Calculated properties

Crystal & Space group & Case & Method & Remark & Result \\
\hline
the reaction SiCl3OCH(CH3)2* → SiCl2OCH(CH3)2* + Cl* on Si-terminated C54-TiSi2(111) & - & - & rev-vdW-DF2 & - & stretched Si-Cl bond length in the TS geometry (bond breaking) 2.30 Å; rigid-slab imaginary frequency at the first-order saddle point, given as a positive number 64 cm⁻¹; net Bader charge of the adsorbate at the transition state -0.38 e; E_ZPE(TS) − E_ZPE(IS) -0.03 eV \\
the gas-phase reaction BH2Me → BH + CH4 & - & - & CCSD(T)//PBE0-D3(BJ) & not checked against measurements & molar enthalpy of reaction, Δ_rH_m, at 298 K 331.2 kJ mol⁻¹ \\
Pd5InAs & P4/mmm & r2SCAN structure & r2SCAN with spin–orbit coupling + Boltzmann transport with a constant mean free path & the same calculation in r2SCAN missed its lab check; a component's sign depends on the scattering that is assumed & ordinary RH at 295 K (H ∥ a, low-field limit, negative if electron-like) -3.15 ×10⁻¹⁰ m³/C; initial slope dρ_H/dB of the ordinary Hall resistivity at 295 K for B ∥ c (negative if electron-like) 3.98 ×10⁻¹⁰ m³/C; orientation-averaged normal Hall coefficient at 295 K (low field, negative for n-type conduction) -0.776 ×10⁻¹⁰ m³/C \\
nonpolar layered hexagonal AlN in which the layers are held flat and scandium substitutes for 50% of all cations while occupying only alternate basal layers & - & no external stress, supercell composition Al24Sc24N48 & GGA-PBEsol & the same calculation in HSE06 missed its lab check & calculated energy band gap (counting any defect levels) 1.67 eV \\
amorphous HfO2 with 6.7×10¹⁴ OH/cm² & - & reaction Hf(NEtMe)4 → HfC12H32N4(H)* (in which the surface's O-H bond parts, with what it took from the surface in brackets; Hf(NEtMe)4 = tetrakis(ethylmethylamido)hafnium) at a full inhibitor layer of acetylacetone (enol) (bound by Hacac + OH* → C5H7O2* + H2O; 3.3 per nm²), less one molecule per cell,, in-plane cell area 1.19 nm² & rev-vdW-DF2//r2SCAN+rVV10 & not checked against measurements; one patch of a glass that a learned potential made & transition-state energy relative to the separated reactants 0.33 eV; ETS(inhibited) − ETS(uninhibited), each at its best site 1.56 eV \\
amorphous In-Ga-Zn-O (In:Ga:Zn = 2:3:1) & - & O atom (bonded to 1 In and 2 Ga; 1.77 Å from the defect) at interstitial H (charge -1; as a hydroxyl; nearest metals Ga at 2.4 Å, In at 2.6 Å, Ga at 2.6 Å, In at 3.0 Å and Zn at 3.1 Å) & LAK on r2SCAN geometries & such values missed their lab check; a learned potential made the glass; metals trap two of the electrons, and in HSE06 such forms are almost never as stable as charge +1 & nuclear quadrupole coupling constant C_Q of ¹⁷O -3.07 MHz \\
bare m-ZrO2(-111) surface & - & O atom (bonded to H and C, and to Zr of the surface; donating an H bond to O) of intact adsorbed EtOH, surface concentration Γ = 0.75 nm⁻² & r2SCAN ΔSCF on r2SCAN+rVV10 geometries & not checked against measurements & core-level O 1s binding-energy shift (relative to O bonded to H and C in gaseous EtOH) -1.07 eV; initial-state part of the O 1s shift (relative to O bonded to H and C in gaseous EtOH) 1.19 eV; final-state (screening) part of the O 1s shift (relative to O bonded to H and C in gaseous EtOH) -2.26 eV \\
an O vacancy near the interface of amorphous Al2O3 on amorphous In3GaZn2O8 & - & 1.4 Å into the amorphous Al2O3 from interface 2, total charge +2, reaction: H in the O vacancy + H on a nearby anion → the vacancy + H2 & HSE06 + transition-state theory with a kT/h prefactor & one path at one site in one model; the products have a lower arrangement; not checked against measurements & log10 of the ZPE-corrected reverse rate constant in s⁻¹ at 125 °C 6.6; log10 of the ZPE-corrected reverse rate constant in s⁻¹ at 400 °C 9.4 \\